Computed values

MgCaGe (P-62m) was studied in DFT-LDA, where its enthalpy of formation equals -0.63 eV atom⁻¹.
Within MS0, RuScCs2O6 (Fm-3m) is found to have an enthalpy of formation of -1.70 eV atom⁻¹.
Pb4P5N3 (R3) was studied in OFR2, where its enthalpy of formation equals 0.17 eV atom⁻¹.
alpha-B2O3 (P3121 before optimization) was studied in DFT-LDA (remark: doubtful: it includes the strain energy of another functional's geometry), where its enthalpy of formation equals -2.67 eV atom⁻¹. As measured, it has a formation enthalpy of -1272.8 kJ/mol, or -2.6383 eV/atom (hexagonal, 298 K).
Within DFT-LDA, AuSrAs (P-6m2) is found to have an enthalpy of formation of -0.94 eV atom⁻¹.
IrFeSe3 (Cmc2_1) was studied in r²SCAN (remark: doubtful: it includes the strain energy of another functional's geometry), where its enthalpy of formation equals -0.15 eV atom⁻¹.
LaCo2P (Cmmm) was studied in GGA-PBEsol, where its enthalpy of formation equals -0.69 eV atom⁻¹.
Cu5TaTi4 (P4/mmm) was studied in r²SCAN, where its enthalpy of formation equals 0.00 eV atom⁻¹.
AgZrPO5 (C2/c) was studied in TM (remark: doubtful: it includes the strain energy of another functional's geometry), where its enthalpy of formation equals -2.34 eV atom⁻¹.
CoAl2Nb (I4/mmm) (FM spin arrangement) was studied in r²SCAN (remark: doubtful: it includes the strain energy of another functional's geometry), where its enthalpy of formation equals -0.15 eV atom⁻¹.
Within optB88-vdW, MgTi2Pt4Zn (R-3m) (remark: doubtful: it includes the strain energy of another functional's geometry) is found to have an enthalpy of formation of -0.88 eV atom⁻¹.
Within PET-OMat-S (machine-learned potential), Nb2C (Pnnm) is found to have an enthalpy of formation of -0.50 eV atom⁻¹. In the lab, Nb2C (phase not stated) shows a formation enthalpy of -0.65641 eV/atom (298 K).
Within GGA-PBEsol, In2AgAu2Ni (R3m) is found to have an enthalpy of formation of 0.05 eV atom⁻¹.
c-Zr3N4 (I-43d) was studied in SevenNet-l3i5 (machine-learned potential), where its enthalpy of formation equals -1.48 eV atom⁻¹.
Sn6Te5Se (C2/m) was studied in DFT-LDA, where its enthalpy of formation equals -0.26 eV atom⁻¹.
Cu3Ni5 (Cmmm) was studied in DFT-LDA (remark: doubtful: it includes the strain energy of another functional's geometry), where its enthalpy of formation equals 0.05 eV atom⁻¹.
SnMnGe (I4mm) was studied in rSCAN, where its enthalpy of formation equals 0.17 eV atom⁻¹.
Ag8Cd (I4/mmm) was studied in PET-MAD-S 1.6 (machine-learned potential), where its enthalpy of formation equals -0.02 eV atom⁻¹.
RhYP (I4_1md) was studied in DFT-LDA (remark: doubtful: it includes the strain energy of another functional's geometry), where its enthalpy of formation equals -1.33 eV atom⁻¹.
Within r²SCAN, Al4B3P3As4 (R3m) is found to have an enthalpy of formation of -0.19 eV atom⁻¹.
Within GGA-PBEsol, SnCuAg2Se4 (I-4) is found to have an enthalpy of formation of -0.18 eV atom⁻¹.
ScNa2AsSe2S2 (P2/m) was studied in r²SCAN, where its enthalpy of formation equals -1.24 eV atom⁻¹.
Sr3Ge2O7 (I4/mmm) was studied in SevenNet-0 (machine-learned potential), where its enthalpy of formation equals -2.36 eV atom⁻¹.
Within BEEF-vdW, Rh5Co3 (P4/mmm) (remark: doubtful: it includes the strain energy of another functional's geometry) is found to have an enthalpy of formation of 0.10 eV atom⁻¹.